Computed values

VCoRuIr (Pmmm) was studied in r2SCAN, where its 5d orbital population per Ir atom (occupied states) equals 7.9 and its centroid of the occupied Ir 5d PDOS (E_F = 0) equals -3.66 eV.
Ag₂Mg₃Sc₄ (C2/m, monoclinic) was studied in r2SCAN, where its intraband plasma frequency equals 2.22 eV, its r.m.s. Fermi speed equals 2.46 ×10⁵ m/s, its product of resistivity and mean free path equals 26.7 ×10⁻¹⁶ Ω m², its ħω_p,min equals 1.73 eV, its maximum plasma energy ħω_p equals 2.51 eV and its resistivity–mean free path product along the best axis equals 20.4 ×10⁻¹⁶ Ω m².
As₃La₈PdTe₄ (R3̄m, rhombohedral) was studied in r2SCAN+rVV10, where its volume equals 31 Å^3/atom.
La3Mn2N6 (I4/mmm) was studied in r2SCAN, where its rigidity modulus equals 77.7 GPa, its E-modulus equals 201 GPa, its Poisson's ratio equals 0.29, its theoretical density equals 6.75 g/cm3, its bulk modulus (K) equals 160 GPa and its universal elastic anisotropy index equals 0.60.